crystal & system & method & remark & harmonic wavenumber [1/cm] \\
\hline
bare Ru(0001) & band of the C-O stretch of CO bonded to W (mixed with the C-O stretch of CO bonded to Ru; the lower in wavenumber of 2 such; one mode per cell) at the reacting site after the step W(CO)5* → W(CO)4* + CO* (earlier: W(CO)6 dissociates at its bond to CO), 1.0 nm² cell & r2SCAN+rVV10 & such values missed their lab check in r2SCAN+rVV10; the product may have lower forms & 2052 \\